First-principles data

Ta<sub>2</sub>I (space group C2/m) / PW91 / density of states N(E) averaged over approximately E<sub>F</sub> ± 0.2 eV 0.918 states/eV per atom / mean magnitude of the group velocity on the Fermi surface 3.542 10⁵ m/s